First-principles data

A Zn atom (bonded to 4 O; 3.75 Å from the defect) at an O vacancy (charge 0; the missing O was bonded to 2 In, 1 Ga and 1 Zn; nearest metals Ga at 1.5 Å, In at 1.9 Å, Zn at 2.0 Å, In at 2.6 Å and Ga at 3.0 Å) in amorphous multicomponent oxide with In, Ga and Zn cations in a mole ratio of 3:1:2 was studied in r²SCAN (remark: such values missed their lab check; a learned potential made the glass), where its quadrupole coupling C_Q of ⁶⁷Zn equals -13.1 MHz and its field-gradient asymmetry η equals 0.67.